Crystal; Case; Functional; Remark; Solution energy (taking up wurtzite GaN and giving off wurtzite AlN) [eV per Ga]
(0001) slab in vacuum with 7 cation layers cleaved from bulk wurtzite AlN (space group P6_3mc); 2×2 cell, 3 OH⁻ on the positive face and 3 H⁺ on the negative face, 1 Ga substituting Al per 33 Å² cell, dopants in the outermost cation layer of the negative face; r2SCAN+rVV10; not checked against measurements; -0.025